Calculated properties

[PBE] MnAsP4 [Pna21]: average volume per atom = 16 A^3/atom
[PBE+D3(BJ)] hafnium tantalum selenide HfTaSe4 [P2/m], +2.4% (100) biaxial strain, out-of-plane dimension fixed: lowest ω_opt(Γ) (< 0 if imaginary) = 70.46 1/cm
[PBE] GaBAsSb [Pmm2]: average volume per atom = 21 A^3/atom
[PBE] Ge2ZrTiO6 [P4mm]: ΔHf = -2.2 eV atom⁻¹
[PBE] GeSe, sheet (remark: doubtful): IP = 5.6 eV
[PET-OMAD-S (machine-learned potential)] Ba4BiAs [Cmcm], +2.25% biaxial strain in the (100) plane: average volume per atom = 41 A^3/atom
[optB88-vdW] Sb2Te3 [R-3m], biaxially strained by +2% in the (0001) plane: E(ε) − E(0) = 5.081 meV/atom, half-trace of the in-plane stress tensor (compression negative) = 1.164 GPa
[PBE] LaAgOSe [P3m1], in the LaAgOTe lattice: mean nearest-neighbour distance = 2.519 Å, average nearest-neighbor distance at the 3-coordinate Se site = 2.559 Å
[mBJ] calcium chromium oxide CaCrO4 [I41/amd], biaxially strained by -0.75% in the (001) plane: calculated electronic band gap = 2.9 eV
[mBJ] yttrium gallium aluminum oxide Y2GaAlO6 [P-6m2]: CBM effective mass = 0.58 mₑ
[GW (G₀W₀@PBE)] GeSi7 [P-4m2]: calculated electronic band gap = 1.0 eV
[PBE] Pd2LiBi intermetallic [Fm-3m]: lowest ω_opt(Γ) (< 0 if imaginary) = 88.67 1/cm
[PBEsol] Mg2CrSeO8 [Amm2] (remark: doubtful): orientationally averaged effective hole mass (harmonic average) = 2.042 mₑ
[PBEsol] lanthanum yttrium aluminum oxide LaYAl2O6 [Imm2]: calculated electronic band gap = 4.1 eV
[LDA] nickel oxide NiO [R-3m], uniaxial [11-20] strain of +3%, laterally clamped: largest atomic spin magnetic moment = 1.200 μ_B; vs observed: unstrained NiO (NaCl type, rhombohedrally distorted, R-3m): ordered moment 1.8 μB (for Ni)
[PBE+D3(BJ)] LuScO2I2 [P4mm]: c13 = 11.58 GPa, c33 = 36.91 GPa, c44 = 10.26 GPa, VRH Poisson's ratio = 0.243